DFT results

Task: estimate the PBEsol result for SrCaNH (space group R3m).
Answer: conduction-band effective mass 0.67 m_e

Task: estimate the r2SCAN result for Zn₃CdS₃Te (space group P3m1, No. 156) (remark: without LO-TO splitting).
Answer: highest optical phonon frequency at Γ 333 cm^-1

Q: What does MACE-MPA-0 (machine-learned potential) give for TiTaRuAl₃ intermetallic (space group Amm2, No. 38) (remark: without LO-TO splitting)?
A: The highest optical phonon frequency at Γ is 310 cm^-1.

Task: estimate the HSE06 result for PbRbSbBr₄Cl₂ (space group C2, No. 5).
Answer: D_calc 3.700 g/cm³, ⟨dNN⟩ 2.837 Å, lattice parameter along the a axis 7.417 Å, lattice constant b 13.10 Å, cell parameter along the c axis 7.442 Å and conventional unit-cell parameter β 92.30 °

Q: What does MS-PBEl give for rutile-type ZrO₂ (space group P4₂/mnm, No. 136) (biaxially strained by +1% in the (001) plane)?
A: The energy difference ΔE with respect to the unstrained lattice is 2.388 meV/atom and the mean in-plane stress (negative in compression) is 3.168 GPa.

Task: estimate the PBEsol result for Sn2PbSiO8 (space group Cmm2).
Answer: directional harmonic mean hole mass ⟨1/mh*⟩⁻¹ 1.603 m_e, G_Hill 88.78 GPa, E_Hill 231.2 GPa, Poisson's ratio (Voigt–Reuss–Hill average) 0.302 and longitudinal sound velocity vl (polycrystalline) 6.561 km/s

Task: estimate the rigid-ion Morse (force field) result for orthorhombic MgSiO₃ perovskite.
Answer: lowest ω_opt(Γ) (< 0 if imaginary) 172.2 cm^-1

Task: estimate the SCAN result for ZrNbB₄ (zirconium niobium boride) (space group Pmmm, No. 47) (1/1 SL).
Answer: volume per atom 9.7 Å3/atom